Computed values

an added Sr atom in a-SiBCN (8% H) (q = +2, average of the lowest-energy sites of the cells) was studied in r²SCAN (remark: the glass is a bond-switching model; the guest binds to a flaw of the glass in some cells), where its Bader charge on the Sr atom equals 1.65 e and its total spin moment M_tot equals 0.0 Bohr magnetons.
Within r²SCAN, Sr on La's site next to interstitial H in rhombohedral LaAlO3 [R-3c] (charge 0, atom: Sr with 1 H at 2.27 Å, 12 O at 2.53 to 2.97 Å and 1 Al at 3.13 Å, part of the defect) is found to have a QTAIM atomic charge of Sr in the ground state of 1.59 e.